DFT results

As1 Ga3 In3 Sb5 (space group Cm), neutral antisite As on the Ga sublattice (next to 1 As and 3 Sb), simulation box of 36 atoms; HSE06 hybrid DFT; density of states N(E) averaged over approximately E<sub>F</sub> ± 0.4 eV: 0.061 states/eV per atom
Hf1 Ni2 Si2 (space group I4/mmm); rev-vdW-DF2; density of states N(E) averaged over approximately E<sub>F</sub> ± 0.4 eV: 0.554 states/eV per atom
Mg1 Sc2 Si2 (space group P4/mbm); DFT (PBEsol); density of states N(E) averaged over approximately E<sub>F</sub> ± 0.4 eV: 0.405 states/eV per atom
C1 Ge5 Si5 Sn1 (space group Cm); HISS; density of states N(E) averaged over approximately E<sub>F</sub> ± 0.4 eV: 0.046 states/eV per atom
Cu3 Pt4 (space group R3); vdW-DF2; density of states N(E) averaged over approximately E<sub>F</sub> ± 0.4 eV: 0.768 states/eV per atom
Ag2 Al5 Cu5 (space group P3m1), neutral antisite Cu on the Al sublattice (site 5 of 5), simulation box of 48 atoms; r2SCAN meta-GGA; density of states N(E) averaged over approximately E<sub>F</sub> ± 0.4 eV: 0.300 states/eV per atom
Ge1 Si9 Sn4 (space group Cm), neutral missing Si atom (site 8 of 9), simulation box of 42 atoms; HSE06 hybrid DFT (remark: doubtful: a label or description may not fit the structure that was computed); density of states N(E) averaged over approximately E<sub>F</sub> ± 0.4 eV: 0.130 states/eV per atom
Cu4 Mg5 Rh1 (space group P4/mmm); optB86b-vdW; density of states N(E) averaged over approximately E<sub>F</sub> ± 0.4 eV: 0.318 states/eV per atom
TiAl3-type Pd<sub>3</sub>In, substitutional Au impurity at the In site, 1/8 substitution; HSE06 hybrid DFT; density of states N(E) averaged over approximately E<sub>F</sub> ± 0.4 eV: 0.364 states/eV per atom
Al4Zr2C5 (space group R-3m), In substituting for Al (site 2 of 2), 8.33% In; DFT-LDA; density of states N(E) averaged over approximately E<sub>F</sub> ± 0.4 eV: 0.164 states/eV per atom
O6 Sc1 Sr2 Zr1 (space group P2<sub>1</sub>/c), neutral antisite Sr on the Sc sublattice, simulation box of 40 atoms; SOGGA; density of states N(E) averaged over approximately E<sub>F</sub> ± 0.4 eV: 0.860 states/eV per atom
Pt1 Sb2 Zr6 (space group P31m), substitutional Ga impurity at the Sb site, 1/12 substitution; DFT (PBEsol); density of states N(E) averaged over approximately E<sub>F</sub> ± 0.4 eV: 0.771 states/eV per atom